Computed values

TASK gives the (001) surface plane of monoclinic Pb2UTeO8 (P21/c, No. 14) (11.9 Å film) an electron affinity of 3.59 eV.